Calculated properties

Si(111) with a single hydrogen atom chemisorbed on each first-layer silicon atom, etch step (*Si)GeBr3 + H2O(g) → *SiH + GeBr3(OH)(g) (H2O breaking the last Ge-Si back bond), 1.15 nm² surface cell / HSE06-D3(BJ)//r2SCAN+rVV10 (remark: r2SCAN+rVV10 missed its lab check on barriers) / activation energy from the adsorbed state 2.54 eV / ΔE_TS vs. isolated reactants 2.30 eV / reverse barrier height measured from the adsorbed product state 1.87 eV / overall reaction barrier, taken as the greatest climb from any state to a later one on the energy profile including desorption 2.54 eV
single Mn atom on unsupported graphene with a six-carbon hole (one ring) functionalized with F, one per rim atom on all 6 rim atoms / r2SCAN+rVV10 (remark: not checked against measurements; the top is a crossing of two electronic states; a trap on the path costs more to leave) / barrier to cross the sheet from its landing position 1.03 eV
Sc-doped wurtzite GaN with Sc on 33.3% of cation sites, (0001) film, +1% biaxial strain, one Ga32Sc16N48 SQS / r²SCAN (remark: not checked against measurements) / static k value perpendicular to the c-axis at fixed strain 10.94 / ε_zz (static, z ∥ c) at constant strain 13.90
MgO, hydrogen at an interstitial site, charge state -1, free-carrier scattering neglected, defect concentration 1 × 10²⁰ cm⁻³ / r2SCAN + T-matrix and Boltzmann transport (remark: this method missed its lab check on dopants that give free carriers; the defect's scattering is probably a little low) / LTC at 300 K with a 20 nm boundary MFP 16.0 W/(m K) / LTC at 300 K with a 100 nm boundary MFP 24.5 W/(m K) / LTC at 300 K with a 1000 nm boundary MFP 32.6 W/(m K)
TS3 of the aqueous Si(NH2)3-NHSi(NH2)3 + HF2⁻ reaction (Si–N cleavage, cluster model of SiN_x), 3 further explicit waters, etchant at 1 mol/L, associative path; at this point: H transfer / ωB97M-V/SMD//B3LYP-D4 / bond order (Wiberg) of the Si–N linkage to the departing fragment 0.50 / charge of the central Si in Knizia's intrinsic atomic orbital scheme 1.75 e / IAO charge on the leaving N -0.97 e
hydroxylated hexagonal La2O3(0001), with 10.0 OH per nm², butanethiol adsorbed, 1.20 nm² cell / ωB97M-V//r2SCAN+rVV10 (remark: not checked against measurements; includes a rearrangement of the surface; the slab has a lower form; the surface has many forms, and lower ones may exist) / E_ads of the molecule (negative = bound) -0.74 eV
freestanding (001)-oriented monoclinic HfO2 (P21/c) thin film with a thickness of 8 cation layers, 2 O per face in a 26 Å² surface unit cell, each replaced with 2 F / r2SCAN on r2SCAN+rVV10 geometries (remark: not checked against measurements) / surface energy per unit area (mean of both faces, relative to the crystal and free HF and H2O at 0 K) -1.09 J/m² / E − E_ref (ref.: bulk monoclinic P21/c with isolated HF and H2O at 0 K) -224.8 meV per cation / substitution energy per O replaced with 2 F, relative to the clean slab, with HF as reactant and H2O as by-product (negative if exothermic) -2.358 eV / abs(E_vac(top face) − E_vac(bottom face)) 0.00 eV
near-interface trivalent silicon (two N back bonds, one O back bond), Si4O5N2 on Si(001), 1.9 Å into the amorphous Si4O5N2 from interface 1, total charge 0, reaction: Si• + H2O → Si-OH + H / LC-ωPBE (remark: one path at one site in one model; an end point may not be fully relaxed; not checked against measurements) / relative energy of the final state (zero: separated neutral dangling bond and H2O gas molecule) -0.38 eV
P-doped silica glass (PSG, atomic P/Si = 1/8, Si32P4O74 supercell), one CO2 molecule, bottleneck of one cell, ring = 8 Si + 2 P + 10 O, d(bottleneck center–nearest atom) = 2.21 Å in the unperturbed host, guest–host d_min = 2.60 Å for C···O / PBE0-D3(BJ) on r2SCAN+rVV10 geometries (remark: not checked against measurements; the glass is a bond-switching model) / permeation energy barrier ΔE_perm (top of the easiest pathway through the glass, with the free gas as zero) 0.63 eV / energy barrier for diffusion along the easiest path through the glass (highest point minus lowest-energy site) 0.94 eV
gaseous MgMe(OH), name: hydroxo(methyl)magnesium / ωB97X-D3(BJ) / Hirshfeld charge on Mg 0.70 e / Hirshfeld charge of the methyl ligand -0.30 e / hydroxo ligand Hirshfeld charge q(OH) -0.39 e
orthorhombic TaPd2 (Immm) / r2SCAN + Boltzmann transport (remark: this method missed its lab check; the phonons aren't converged) / phonon-limited electrical resistivity along a at 295 K 13.3 μΩ-cm / electron-phonon resistivity at 295 K along [010] 12.0 μΩ-cm / ρ_ph along the c axis at 295 K 30.1 μΩ-cm / phonon-limited electrical resistivity at 295 K, averaged over directions 15.6 μΩ-cm
gas-phase reaction SiH(NMe2)3 → Si(NMe2)2 + HNMe2 / transition-state theory on CCSD(T)//PBE0-D3(BJ) (remark: not checked against measurements) / log10[k∞(200 °C)/s⁻¹] -19.3 / log10[k∞(300 °C)/s⁻¹] -13.6 / log10[k∞(400 °C)/s⁻¹] -9.5
the reaction Ni(EtCp)* + H* → Ni* + EtCpH* on Ni(111), EtCpH: 1-ethylcyclopentadiene / optB88-vdW//rev-vdW-DF2 (remark: this method puts whole depositions too far uphill) / ΔE of reaction with adsorbates at infinite separation 0.93 eV
initially bare GaN(10-10), after adsorbing 6.1 HCl per nm², 0.99 nm² cell / r2SCAN+rVV10 / mean net atomic charge (Bader) before modification, surface N that gains 1 added H neighbors -1.59 e / mean Bader charge of surface N bonded to 1 added H, after modification -1.51 e / pre-modification average N–Ga back-bond distance (bonds that remain unbroken) at surface N sites that bind 1 added H 1.858 Å / final mean length of surviving N–Ga back bonds at surface N coordinated by 1 added H 1.937 Å
amorphous In-Ga-Zn oxide (In:Ga:Zn = 2:1:2), O atom (bonded to 2 In, 1 Ga and 1 Zn; 3.96 Å from the defect) at interstitial H (charge +1; as a hydroxyl; nearest metals Zn at 2.4 Å, Zn at 2.5 Å, In at 2.8 Å, Ga at 3.0 Å and In at 3.1 Å) / LAK on r2SCAN geometries (remark: such values missed their lab check; a learned potential made the glass) / ¹⁷O quadrupolar coupling constant C_Q 1.20 MHz
adsorbed WCl6 on Si-terminated tetragonal WSi2(112) / r2SCAN+rVV10//rev-vdW-DF2 (remark: the same calculation in rev-vdW-DF2 missed its lab check; some starts fell apart, so it may be short-lived) / E_ads (negative if bound) -2.83 eV / ΔE_f (vs. W(s), HCl(g), H2(g)) -3.98 eV
α-quartz SiO2, boron–fluorine defect pair (B_Si–F_i), charge -1, spin 1/2, about C1 symmetry, nucleus: F with 1 Si at 1.64 Å, part of the defect, 2.36 Å from the atom with the most spin / DD-PBE0 on HSE06 geometries / Fermi contact hyperfine constant for ¹⁹F -0.10 MHz / anisotropic ¹⁹F hyperfine constant b (A∥ = a + 2b) 7.23 MHz / integrated spin magnetization in the atom's Voronoi volume 0.002 electrons
reaction Mo((CH3)3CN)2(N(CH3)2)2(g) + 5 chd(g) → Mo(s) + 5 cyclo[CH2CH2CH2CH2CHCH](g) + 2 CH3C(CH2)CH3(g) + 4 HCN(g), chd: 1,3-cyclohexadiene / RPBE//rev-vdW-DF2 (remark: this method missed its lab check, putting depositions too far uphill) / ΔE_elec of reaction 0.98 eV / Gibbs reaction energy at 200 °C, all gases at 1 bar each -2.86 eV / Gibbs reaction energy at 300 °C, all gases at 1 bar each -3.59 eV / Gibbs reaction energy at 400 °C, all gases at 1 bar each -4.32 eV
LiNbO3-type LiTaO3, substitutional gadolinium impurity at the lithium site, using elemental reference phases for the atomic chemical potentials / rev-vdW-DF2 with HSE06 band edges (remark: the guest's 4f shell is frozen; not checked against measurements) / defect formation enthalpy with the Fermi energy at midgap -3.53 eV / defect charge state q (E_F at midgap) 2 e
β-Si3N4(0001) with 6.0 NH2 and 6.0 NH per nm², reaction N-Hf(NMe2)3* + N2H4 → N-Hf(NMe2)2(NHNH2)* + HNMe2 (co-reactant's ligand exchange; following N-H* + Hf(NMe2)4 → N-Hf(NMe2)3* + HNMe2; the grafted Hf is bonded to one NH and one NH2 of the surface), 1.50 nm² cell / r2SCAN+rVV10 / net charge of the reacting Hf atom from Bader analysis of the transition state 2.48 e / net charge of the reacting H atom from Bader analysis of the transition state 0.49 e
YRh3 (P63/mmc), r2SCAN structure / LAK + Boltzmann transport with a constant mean free path (remark: not checked against measurements) / transverse ordinary magnetoresistance Δρ/ρ_0 (three-axis mean, B × mean free path = 100 T·nm) 3.7 % / transverse ordinary magnetoresistance Δρ/ρ_0 (three-axis mean, B × mean free path = 1000 T·nm) 66 % / orbital Δρ/ρ (B ∥ I, three-axis average, Bℓ = 100 T nm) 1.4 % / orbital Δρ/ρ (B ∥ I, three-axis average, Bℓ = 1000 T nm) 16 %
gas-phase DI channel e⁻ + TiCl3I → 2e⁻ + TiCl2I⁺ + Cl / PBE0-D3(BJ)//ωB97X-D3(BJ) (remark: not checked against measurements) / E_th (thermochemical, 0 K) 12.52 eV
H atom transfer from adsorbed MoO(OH)Br2 to the Si-terminated (112) surface of tetragonal MoSi2, leaving MoO2Br2* / harmonic transition-state theory on RPBE//rev-vdW-DF2 (remark: the surface itself rearranges; the saddle is mainly another motion than the bond's breaking; further bonds break past the saddle) / log10(k_f/s⁻¹) at 200 °C 2.9 / log10(k_f/s⁻¹) at 300 °C 4.7 / log10(k_f/s⁻¹) at 400 °C 6.0 / log₁₀(k_−1/s⁻¹), reverse step, per site with θ = 1 for each reacting adsorbate, T = 300 °C 1.4
freestanding (011)-oriented Hf0.5Zr0.5O2 thin film 8 cation layers thick, cut from the ferroelectric orthorhombic Pca2_1 phase, c as the polar axis, Hf layers alternating with Zr layers, each surface carrying 3 adsorbed H2O per 37 Å² / r2SCAN+rVV10 (remark: not checked against measurements) / mean metal–OH distance for OH bonded to 3 metal atoms at the positive polar face 2.26 Å / Bader charge averaged over OH species bonded to 3 cations at the surface with positive bound charge -0.69 e / d_avg(H2O–cation) for 1-coordinate H2O at the positive polar surface 2.25 Å / average Bader charge of H2O coordinated to 1 cation on the positively polarized surface 0.00 e